Computed values

1. AgAlO2 (Pna21), Se substituting for Ag, 1 in 8: GAM (remark: doubtful: it includes the strain energy of another functional's geometry) substitution energy 2.2 eV
2. orthorhombic ordered CaPd₂Ge₁.₅Si₀.₅ (C222, #21), Zr-for-Ca substitution, 1-in-6 replacement: HSE06 hybrid DFT (remark: doubtful) substitution energy 0.5 eV
3. Rb2MnF5 (P4/mmm), Ge substituting for Mn, 1 in 4: BEEF-vdW (remark: doubtful: it includes the strain energy of another functional's geometry) substitution energy 0.9 eV
4. monoclinic In₃Al₃P₅Sb (Pm, #6), Ru-for-In substitution (next to 4 P), 1-in-6 replacement: GAM (remark: doubtful: it includes the strain energy of another functional's geometry) substitution energy 1.6 eV